Simulation summary

Calculations on Ni7CuAs (P4_2/mnm) with PBEsol yield a maximum on-site magnetic moment of 0.33 Bohr magnetons, a saturation magnetic polarisation J_s of 0.17 T, an absolute spin polarisation at the Fermi level of 41 % and an energy of the lowest non-ferromagnetic order relative to the ferromagnetic state of 4 meV per magnetic atom.

Calculations on Y3Tl (Pm-3m) with r2SCAN yield a maximum on-site magnetic moment of 0.43 Bohr magnetons, a saturation magnetic polarisation J_s of 0.19 T, an absolute spin polarisation at the Fermi level of 71 % and an energy of the lowest non-ferromagnetic order relative to the ferromagnetic state of 16 meV per magnetic atom.

Calculations on Eu2AlTaO6 (Fm-3m) with HSE06 yield a maximum on-site magnetic moment of 6.86 Bohr magnetons, a saturation magnetic polarisation J_s of 1.38 T and an energy of the lowest non-ferromagnetic order relative to the ferromagnetic state of 1 meV per magnetic atom.

Calculations on MnFe3B (Pm-3m) with r2SCAN yield a maximum on-site magnetic moment of 3.85 Bohr magnetons, a saturation magnetic polarisation J_s of 2.25 T, an absolute spin polarisation at the Fermi level of 41 % and an energy of the lowest non-ferromagnetic order relative to the ferromagnetic state of 62.4 meV per magnetic atom.

With r2SCAN+U, we obtain for MnV2O7 (C2) a maximum on-site magnetic moment of 2.52 Bohr magnetons, a saturation magnetic polarisation J_s of 0.00 T and an energy of the lowest non-ferromagnetic order relative to the ferromagnetic state of -2 meV per magnetic atom.

With r2SCAN+rVV10, we obtain for Mn(NH3)Te (P2_1/m) a maximum on-site magnetic moment of 3.91 Bohr magnetons, a saturation magnetic polarisation J_s of 0.00 T and an energy of the lowest non-ferromagnetic order relative to the ferromagnetic state of -171.5 meV per magnetic atom.

Calculations on Mn3GeC (Pm-3m) with r2SCAN yield a maximum on-site magnetic moment of 3.00 Bohr magnetons, a saturation magnetic polarisation J_s of 0.00 T, an absolute spin polarisation at the Fermi level of 0.0 % and an energy of the lowest non-ferromagnetic order relative to the ferromagnetic state of -57 meV per magnetic atom.

Calculations on Gd2In (P63/mmc) with PBE yield a maximum on-site magnetic moment of 7.33 Bohr magnetons, a saturation magnetic polarisation J_s of 2.00 T, an absolute spin polarisation at the Fermi level of 57 % and an energy of the lowest non-ferromagnetic order relative to the ferromagnetic state of 7 meV per magnetic atom.

With r2SCAN+U+rVV10, we obtain for CoPtI6 (C2) a maximum on-site magnetic moment of 2.60 Bohr magnetons, a saturation magnetic polarisation J_s of 0.00 T and an energy of the lowest non-ferromagnetic order relative to the ferromagnetic state of -2 meV per magnetic atom.

Calculations on AgMnF5 (P-1) with r2SCAN+U+rVV10 yield a maximum on-site magnetic moment of 3.22 Bohr magnetons, a saturation magnetic polarisation J_s of 0.38 T, an absolute spin polarisation at the Fermi level of 100 % and an energy of the lowest non-ferromagnetic order relative to the ferromagnetic state of 30 meV per magnetic atom.

With r2SCAN, we obtain for Y2Fe15Al2 (R-3m) a maximum on-site magnetic moment of 2.80 Bohr magnetons, a saturation magnetic polarisation J_s of 1.61 T, an absolute spin polarisation at the Fermi level of 41 % and an energy of the lowest non-ferromagnetic order relative to the ferromagnetic state of 116 meV per magnetic atom.

With PBE, we obtain for Cs2CuMnS4 (I-4) a maximum on-site magnetic moment of 1.84 Bohr magnetons, a saturation magnetic polarisation J_s of 0.10 T and an energy of the lowest non-ferromagnetic order relative to the ferromagnetic state of 26 meV per magnetic atom.

With r2SCAN, we obtain for Fe3Ni4Sb4 (I-42m) a maximum on-site magnetic moment of 3.27 Bohr magnetons, a saturation magnetic polarisation J_s of 0.72 T, an absolute spin polarisation at the Fermi level of 43 % and an energy of the lowest non-ferromagnetic order relative to the ferromagnetic state of 34 meV per magnetic atom.

With HSE06, we obtain for Ra2CrTaO6 (Fm-3m) a maximum on-site magnetic moment of 2.50 Bohr magnetons, a saturation magnetic polarisation J_s of 0.00 T and an energy of the lowest non-ferromagnetic order relative to the ferromagnetic state of -12 meV per magnetic atom.

Calculations on Np2Zn17 (R-3m) with r2SCAN yield a maximum on-site magnetic moment of 3.76 Bohr magnetons, a saturation magnetic polarisation J_s of 0.00 T, an absolute spin polarisation at the Fermi level of 0.0 % and an energy of the lowest non-ferromagnetic order relative to the ferromagnetic state of -17 meV per magnetic atom.

With r2SCAN, we obtain for CsKCoF6 (F-43m) a maximum on-site magnetic moment of 0.83 Bohr magnetons, a saturation magnetic polarisation J_s of 0.00 T and an energy of the lowest non-ferromagnetic order relative to the ferromagnetic state of -4 meV per magnetic atom.

With r2SCAN, we obtain for Ba4Cu2InVO10 (Fmm2) a maximum on-site magnetic moment of 0.52 Bohr magnetons, a saturation magnetic polarisation J_s of 0.00 T and an energy of the lowest non-ferromagnetic order relative to the ferromagnetic state of -94 meV per magnetic atom.

With r2SCAN+U+rVV10, we obtain for Pb3FeAs8O24 (C2/m) (remark: the magnetic order is undecided) a maximum on-site magnetic moment of 3.60 Bohr magnetons, a saturation magnetic polarisation J_s of 0.11 T and an energy of the lowest non-ferromagnetic order relative to the ferromagnetic state of 0.0 meV per magnetic atom.

With r2SCAN, we obtain for MnIr2S4 (Fd-3m) a maximum on-site magnetic moment of 4.12 Bohr magnetons, a saturation magnetic polarisation J_s of 0.00 T and an energy of the lowest non-ferromagnetic order relative to the ferromagnetic state of -45 meV per magnetic atom.

With r2SCAN, we obtain for Sr2MnNiSi2 (P4/nmm) a maximum on-site magnetic moment of 3.78 Bohr magnetons, a saturation magnetic polarisation J_s of 0.00 T, an absolute spin polarisation at the Fermi level of 0.0 % and an energy of the lowest non-ferromagnetic order relative to the ferromagnetic state of -286 meV per magnetic atom.

Calculations on K4Ag3O4 (C2/m) with r2SCAN yield a maximum on-site magnetic moment of 0.35 Bohr magnetons, a saturation magnetic polarisation J_s of 0.00 T and an energy of the lowest non-ferromagnetic order relative to the ferromagnetic state of -11.5 meV per magnetic atom.

With r2SCAN, we obtain for Mo2IBr6 (Cm) a maximum on-site magnetic moment of 1.90 Bohr magnetons, a saturation magnetic polarisation J_s of 0.00 T and an energy of the lowest non-ferromagnetic order relative to the ferromagnetic state of -122 meV per magnetic atom.

Calculations on Li3Cr2O5 (P-1) with r2SCAN+U yield a maximum on-site magnetic moment of 2.33 Bohr magnetons, a saturation magnetic polarisation J_s of 0.00 T and an energy of the lowest non-ferromagnetic order relative to the ferromagnetic state of -11 meV per magnetic atom.

Calculations on Ca2Fe3O7 (R3m) with r2SCAN+U yield a maximum on-site magnetic moment of 3.71 Bohr magnetons, a saturation magnetic polarisation J_s of 0.00 T and an energy of the lowest non-ferromagnetic order relative to the ferromagnetic state of -272 meV per magnetic atom.